DFT results

r2SCAN run on interfacial Pd at coincident Ru(0001)/low-quartz SiO2(0001) (O-terminated), one solute atom per 0.82 nm², matched at 13:4 surface cells, rotated by 13.9°, SiO2 strained by -0.9% and -0.9% (remark: not checked against measurements; an idealized interface, with no sites tried inside the SiO2) finished: segregation energy at the most stable site, relative to a substitutional site in bulk Ru (negative = favorable segregation) = -0.82 eV
RPBE run on In at the [1-210](20-21) STGB in hcp Ru (tilt axis [1-210], boundary plane (20-21)), one solute atom per 0.72 nm² (remark: the same calculation in r2SCAN missed its lab check) finished: segregation energy at the most stable site, relative to a substitutional site in bulk Ru (negative = favorable segregation) = -1.08 eV